Calculated properties

The etch step *NbO + *F → NbOF(g) (the Nb is an adatom, and takes F from the terrace) on Nb(110) with its terrace covered by 7.3 F per nm² (cell area 1.23 nm²) was studied in RPBE//r²SCAN+rVV10 (remark: not checked against measurements; the open-shell product is less sure), where its E_des of the gaseous product equals 3.36 eV and its negative of the adsorption energy of the gaseous product in its most stable adsorbed form found equals 3.66 eV.
Within r²SCAN+rVV10, the etch step (*O)3SiF + HF(g) + H2O(g) → (*O)2SiF2 + *OH + H2O(g) (HF breaking the Si-O back bond, with H2O as the proton's relay) on a-SiO₂ with 4.1 OH/nm² (initial first coordination shell of one Si: F at 1.59 Å and O at 1.60, 1.62, 1.63 Å, in-plane cell area 1.45 nm²) (remark: not checked against measurements; a better way to the gas may need less; one patch of a glass that a learned potential made; one site of one small amorphous model; the reference surface relaxed to a lower form; the surface is metastable, as it has a lower form) is found to have an E_des of the gaseous product of 0.63 eV.
Within r²SCAN+rVV10, the etch step *TaCl4 + *Cl → TaCl5(g) (the Ta is an adatom, and takes Cl from the terrace) on Ta(110) with its terrace covered by 0.8 Cl per nm² (cell area 1.23 nm²) (remark: not checked against measurements; its electronic state is in doubt) is found to have a negative of the adsorption energy of the gaseous product in its most stable adsorbed form found of 5.72 eV.
The reaction H* + H* → H2(g) (recombinative desorption; both atoms leave one Ge atom) with both atoms from the first of two neighbouring top atoms that aren't dimerised (GeH-H and GeH-H) on Ge(001)-(2×1):H at an in-plane strain of +1.5% (surface supercell of 2.64 nm²) was studied in ωB97M-V//r²SCAN+rVV10 with a CCSD(T) cluster correction (remark: not checked against measurements; includes a rearrangement after desorption), where its product desorption energy equals -0.04 eV.
Within rev-vdW-DF2//r²SCAN+rVV10, the reaction H* + H* → H2(g) (recombinative desorption) at neighbouring atoms of two dimers in one row (Si-H and Si-H) on otherwise clean Si(001)-(2×1) surface (surface supercell of 2.36 nm²) (remark: not checked against measurements; a bare dimer is flat rather than buckled in some state; includes a rearrangement after desorption; the reference surface relaxed to a lower form) is found to have a product desorption energy of -0.44 eV.
Within RPBE//r²SCAN+rVV10, the etch step *Ni + *Cl → NiCl(g) (the Ni is an adatom, and takes Cl from the terrace) on Cl-covered NiAl(110) (1.1 Cl/nm² on the terrace) (cell area 0.92 nm²) (remark: not checked against measurements; the open-shell product is less sure) is found to have an E_des of the gaseous product of 2.75 eV.
The reaction N-Ti(NMe2)3* + NH3 → N-Ti(NH2)(NMe2)2* + HNMe2 (co-reactant's ligand exchange; following N-H* + Ti(NMe2)4 → N-Ti(NMe2)3* + HNMe2; the grafted Ti is bonded to one NH of the surface) on β-Si3N4(0001) with 6.0 NH2 and 6.0 NH per nm² (1.50 nm² cell) was studied in RPBE//r²SCAN+rVV10 (remark: not checked against measurements; includes a rearrangement after desorption), where its product desorption energy equals -1.14 eV.
The reaction H* + H* → H2(g) (recombinative desorption) at the two atoms of the upper terrace's last dimer (Si-H and Ge-H) on stepped Si(001)-(2×1) (rebonded SB steps, otherwise clean) (surface supercell of 4.73 nm²) was studied in r²SCAN+rVV10 (remark: not checked against measurements; a structure isn't fully relaxed; includes a rearrangement after desorption; other bonds change too; the steps were kept buckled, though a level form with spins is lower in some methods), where its product desorption energy equals -0.15 eV.
Within rev-vdW-DF2//r²SCAN+rVV10, the etch step *Ti + *NH2 + HF(g) → *Ti-F + NH3(g) (HF turning NH2 into NH3; once the site has reacted with 1 HF) on TiN(111), with a full layer of NH in the places of the next N (cell area 0.93 nm²) (remark: not checked against measurements; a better way to the gas may need less) is found to have an E_des of the gaseous product of 0.97 eV.
The etch step *MoO2 + *Cl → MoO2Cl(g) (the Mo is an adatom, and takes Cl from the terrace) on Mo(110) with its terrace covered by 5.4 Cl per nm² (cell area 1.12 nm²) was studied in r²SCAN+rVV10 (remark: not checked against measurements; the open-shell product is less sure), where its negative of the adsorption energy of the gaseous product in its most stable adsorbed form found equals 5.33 eV.
The etch step *Ir + *Br → IrBr(g) (the Ir is an adatom, and takes Br from the terrace) on Ir(111) with its terrace covered by 1.0 Br per nm² (cell area 1.02 nm²) was studied in RPBE//r²SCAN+rVV10 (remark: not checked against measurements; the open-shell product is less sure), where its E_des of the gaseous product equals 4.09 eV and its negative of the adsorption energy of the gaseous product in its most stable adsorbed form found equals 4.82 eV.
The etch step *OH + *OH → *O + H2O(g) (H2O forming from OH and a neighbouring OH; once the site has reacted with 2 HCl) on clean (100) facet of MgO (in-plane cell area of 1.41 nm²) was studied in r²SCAN+rVV10 (remark: not checked against measurements; includes a rearrangement after desorption), where its desorption energy of the gas-phase product equals -0.05 eV.